With transition-state theory on rev-vdW-DF2//r2SCAN+rVV10 (no better than guessing on published processes), we obtain for the initial uptake of bis(tert-butylimido)bis(dimethylamido)molybdenum after the inhibitor 3-hexyne (100 Pa; a layer with a one-molecule gap in each cell wherever it stays) on bare TiN(100) versus amorphous SiO2 with 4.1 OH per nm² (precursor at 10 Pa) (remark: this method missed its lab check on sticking probabilities; first steps on ideal surfaces, not a film's selectivity; one patch of a glass that a learned potential made; the slab has a lower form; this approach missed its lab check on selectivity; uptake on SiO2 may be too high; uptake on TiN(100) is rough) a log10 of the uptake rate ratio, TiN(100) versus SiO2, 150 °C of 0.0 and a log10 of the uptake rate ratio, TiN(100) versus SiO2, 250 °C of 0.0.